Simulation summary

[r2SCAN+rVV10] clean Si(001)-2×1, strained by +1.5% in its plane, reaction Si2H6(g) → SiH3* + SiH3* (dissociative adsorption; the two halves go to the two atoms of one dimer) at whichever two nearby dimer atoms give the lowest path (bare Si and bare Si), 2.44 nm² cell: Si-Si distance at the transition state (a bond that the reaction forms, shorter of two) = 2.54 Å, Si-Si distance at the transition state (a bond that the reaction forms, longer of two) = 2.84 Å, Si-Si distance at the transition state (a bond that the reaction breaks) = 2.54 Å, lower bound on the transition state's imaginary frequency = 258 cm-1